{"compound": "rutile MgF2", "space_group": "P42/mnm", "system": "Br on F's site", "method": "DD-RSH-CAM", "remark": "a further charge may be stable", "lower end of the stable charge-state range [e]": 0.00}
{"compound": "β-Si₃N₄(0001) surface with 6.0 NH₂/nm² and 6.0 NH/nm²", "system": "reaction N-H* + YCp3 → N-Y(C5H5)2* + CpH (first ligand exchange), 1.50 nm² surface cell", "method": "RPBE//r2SCAN+rVV10", "remark": "r2SCAN+rVV10 missed its lab check on barriers", "barrier height ΔE‡ referenced to the adsorbed reactant state [eV]": 1.76, "transition-state energy relative to the separated reactants [eV]": 2.60, "reverse barrier height measured from the adsorbed product state [eV]": 1.00, "overall barrier height including desorption, max(E_j − E_i) over all states i and later states j [eV]": 2.60}
{"compound": "reaction of 5 Mo(CO)₆(g) with 9 SiH₂Cl₂(g) to give Mo₅Si₃(s), 6 SiHCl₃(g), 30 CO(g) and 6 H₂(g)", "method": "RPBE//rev-vdW-DF2", "remark": "this method missed its lab check, putting depositions too far uphill", "electronic reaction energy ΔE_r [eV]": 19.62, "ΔG_rxn (200 °C, each gas at 1 bar) [eV]": -0.38, "ΔG_rxn (300 °C, each gas at 1 bar) [eV]": -4.16, "ΔG_rxn (400 °C, each gas at 1 bar) [eV]": -7.90}
{"compound": "a-In₂O₃", "system": "O atom (neighbours In at 2.13 Å (which has 6 O), In at 2.15 Å (6 O), In at 2.21 Å (6 O), In at 2.46 Å (6 O)), pristine structure from quench run 7, 1 eV line broadening, absolute energy scale set by the measured peak of ZnO", "method": "r2SCAN with a full core hole", "remark": "such values missed their lab check; a learned potential made the glass", "oxygen K-edge XAS onset (0.25 Mb cross-section threshold) [eV]": 531.67, "center of gravity of the O K-edge absorption from 528 to 548 eV [eV]": 538.13, "oxygen K-edge absorption peak energy (1st of 3 peaks) [eV]": 533.4, "position of the 2nd of 3 oxygen K-edge absorption peaks [eV]": 538.6, "O K-edge XAS peak energy E_peak (3rd of 3) [eV]": 543.8}